Simulation summary

At the RPA, on RPBE's structures level, La₂Ni₂Se(112̄0) surface (R3̄m, rhombohedral) (sites: 1) shows an adsorption energy of N in the RPA of -0.94 eV.